First-principles data

monoclinic KLiBaBr4 (space group P21/m, no. 11); r2SCAN+rVV10; closest Li–Br contact distance 2.45 Å; closest Ba–Br contact distance 3.20 Å; closest K–Br contact distance 3.29 Å
monoclinic Y4Pt3Cu (space group Pm, no. 6); r2SCAN meta-GGA; color coordinate L* 72; a* coordinate in CIELAB color space 4; CIELAB b* (+ yellow, − blue) -1; chroma C* 4
orthorhombic Rb2WF7 (space group Pmn21, no. 31); r2SCAN+U; closest W–F contact distance 1.94 Å; closest Rb–F contact distance 2.81 Å
tetragonal Ta4WMo5 (space group P4/mmm, no. 123); r2SCAN meta-GGA; product of resistivity and electron mean free path along the least favourable axis 10.1 ×10⁻¹⁶ Ω m²
triclinic Fe2Rh5Ir5 (space group P-1, no. 2); r2SCAN meta-GGA; calculated E_gap with SO coupling 0.00 eV
tetragonal CeNI (space group P4/nmm, no. 129); r2SCAN meta-GGA; E_g (r2SCAN, no SOC) 1.37 eV
monoclinic TlSmW2O8 (space group C2/c, no. 15); r2SCAN meta-GGA; bulk modulus B 103 GPa
CaMgSnAs2 (space group Cmc21); r2SCAN+rVV10; energy above the convex hull 89 meV per atom; atomization energy per atom 3.52 eV atom⁻¹; D_calc 4.29 g/cm^3; formation energy per atom including spin-orbit coupling -0.792 eV atom⁻¹
LiAg2ZnCl6 (space group P1); r2SCAN meta-GGA; occupation n_4d per Ag atom 9.7; normalized first moment of the occupied Ag 4d projected density of states about E_F -2.65 eV; occupation n_3d per Zn atom 10; normalized first moment of the occupied Zn 3d projected density of states about E_F -6.15 eV; occupation n_3p per Cl atom 5.6; normalized first moment of the occupied Cl 3p projected density of states about E_F -2.63 eV
monoclinic La5BiTe5 (space group C2/m, no. 12); HSE06 hybrid DFT; calculated bandgap 0.0 eV
monoclinic TiPd2Au2 (space group P21/m, no. 11); r2SCAN meta-GGA; unscreened Drude plasma energy 3.28 eV; minimum principal-axis bare plasma energy ħω_p,min 2.79 eV; lowest plasmon frequency 23.12 eV; solar energy absorption of an opaque layer 41 %; VLT (10 nm film) 13 %; hyperbolic bandwidth 0.00 eV
monoclinic UP2O8I (space group C2/m, no. 12); r2SCAN meta-GGA; total magnetic moment per atom 0.0 μ_B/atom
hexagonal HfMnGe (space group P-62m, no. 189); r2SCAN with spin–orbit coupling; magnetic anisotropy energy density -3.13 MJ/m³; magnetic anisotropy energy (MAE) -0.97 meV per magnetic atom; net spin magnetization 0.66 T
orthorhombic Rb2Mg3SiAs4 (space group C222, no. 21); r2SCAN+rVV10; C11 73.4 GPa; C12 12.2 GPa; C13 18.5 GPa; C22 38.4 GPa; C23 10.7 GPa; C33 70.6 GPa
orthorhombic SnAs2Te4 (space group Cmcm, no. 63); r2SCAN+rVV10; Fermi-level density of states 0.024 per eV per atom
cubic BaMg4Mn6O15 (space group Im-3m, no. 229); HSE06 hybrid DFT; size of the largest magnetic moment inside any manganese atomic sphere 3.21 μ_B
orthorhombic VIBr3 (space group Pmn21, no. 31); r2SCAN+U+rVV10; total magnetic moment per atom 0.2 μ_B/atom
monoclinic Pu2Br2Cl3 (space group C2/m, no. 12); r2SCAN+rVV10; energy above the convex hull 0.0 meV per atom; atomization energy per atom 4.33 eV atom⁻¹; D_calc 7.06 g/cm^3; formation energy per atom including spin-orbit coupling -2.225 eV atom⁻¹
triclinic C12H14I2N2O8 (space group P-1, no. 2); r2SCAN+rVV10; closest C–H contact distance 1.08 Å; closest C–N contact distance 1.35 Å; closest O–I contact distance 1.78 Å
trigonal FrTl3Cl8 (space group P-3m1, no. 164); r2SCAN+rVV10; formation enthalpy -1.2 eV atom⁻¹
trigonal PdAuIn2 (space group P-3m1, no. 164); r2SCAN meta-GGA; Fermi-level density of states 0.39 per eV per atom
orthorhombic V2Ru5P (space group Pbam, no. 55); r2SCAN meta-GGA; real part ε_1 of the complex permittivity for 633 nm light 13; dielectric loss factor ε″ at 633 nm wavelength 48
tetragonal Fe2Rh3 (space group I4/mmm, no. 139); r2SCAN meta-GGA; magnetic polarization J 1.69 T; spin polarization P at the Fermi energy -17 %
monoclinic TlCu(SO4)(OH) (space group P21/m, no. 11); HSE06 hybrid DFT; calculated bandgap 3.9 eV